DFT results

formula, symmetry, functional, hole mass (at 4° from [101]) [m_e], hole mass (at 2° from [10−1]) [m_e], hole mass (along b) [m_e]
Li5ScO4, P2/m, r2SCAN, 1.4, 3.2, 4.5